1. NbPt (Amm2): DFT (LDA) (remark: doubtful: it includes the strain energy of another functional's geometry) heat of formation -0.51 eV per atom
2. NbPt2Cu (Pmmm): SCAN (remark: doubtful: it includes the strain energy of another functional's geometry) heat of formation -0.64 eV per atom